With DFT (r2SCAN), we obtain for HfPdSb (Pnma, No. 62) a density of states within about 0.4 eV of the Fermi energy of 0.390 states/eV per atom.
Calculations on NaYSSe (R3m, No. 160) with MACE-MPA-0 (machine-learned potential) yield a Hill-averaged shear modulus G_H of 24.16 GPa, a VRH-averaged elastic modulus E of 59.73 GPa, a stiffness matrix element C11 of 89.02 GPa, a stiffness matrix element C12 of 23.15 GPa, a stiffness matrix element C13 of 17.28 GPa and a stiffness matrix element C33 of 55.98 GPa.
Calculations on CrIr3(0001) (P63/mmc, No. 194) (8.5 Å slab) with DFT (PBEsol) yield a work function φ of 5.5 eV.
With DFT (PBEsol), we obtain for the (100) surface of BaIrSnGe (P4/nmm) (10.5 Å film) a surface energy of 0.7 J/m2.